First-principles data

formula, system, method, off-centre shift of chromium relative to the lattice site [Å]
zinc-blende BP, "Cr incorporated on the B sublattice (Cr_B), q = +1, 2 unpaired spins", r²SCAN, 0.00